First-principles data

Within r2SCAN, a Zn atom (bonded to 5 O; 2.61 Å from the defect) at an O vacancy holding two H (charge +2; as one H on metal and a hydroxyl; the missing O was bonded to 3 In and 1 Zn; nearest metals In at 2.0 Å, Zn at 2.3 Å, In at 2.4 Å, In at 2.8 Å and Zn at 2.8 Å) in In-Ga-Zn oxide (amorphous, 2:1:3 metal atomic ratio) (remark: not checked against measurements; a learned potential made the glass; without the cell's charged background, about 0.2 eV higher per unit of positive charge; with the core hole its sign may differ) is found to have an initial-state Zn 1s binding energy relative to the average for zinc in the defect-free film of -0.34 eV and a Zn 1s binding energy shift without final-state effects, relative to the same atom in the absence of the defect of 0.23 eV.
Scandium at the aluminum position complexed with a native nitrogen interstitial (Sc_{Al}–N_{i}) in wurtzite aluminum nitride (space group P63mc, no. 186) (ground-state configuration in each charge state) was studied in DD-r2SCAN (remark: not checked against measurements), where its min eig(P_ij), elastic dipole tensor, q = +1, E_F − E_VBM = 0 (positive for expansion) equals 20.6 eV, its intermediate principal value of the elastic dipole tensor (positive = expansive) for charge state +1, Fermi level at the VBM equals 20.7 eV and its largest eigenvalue of the defect force-dipole tensor at charge +1, with the Fermi level at the valence band edge (positive when the defect expands the lattice) equals 31.9 eV.
Within r2SCAN, a Zn atom (bonded to 4 O at 1.98 to 2.12 Å) in amorphous gallium-zinc oxide (1:5 Ga:Zn) (quenched structure 3, no defects) (remark: such values missed their lab check; a learned potential made the glass) is found to have an electric quadrupole interaction constant C_Q(⁶⁷Zn) of -22.4 MHz and a quadrupole asymmetry parameter η of 0.67.
Within PBEsol ΔSCF on r2SCAN+rVV10 geometries, a surface Hf atom (bonded to 5 O, and to F of the adsorbate; 1.7 Å below the adsorbate-free surface's top heavy atom) beside reacted HF (split into F (on Hf) and H (on O)) on HfO2 (amorphous, bare surface) (0.84 nm⁻² coverage) (remark: its lab check passed, but had no case like this; one small patch, and a learned potential made the glass; other products may be lower; less sure for a transition metal in a compound) is found to have a ΔE_B(Hf 4f7/2) relative to the substrate line of 0.31 eV.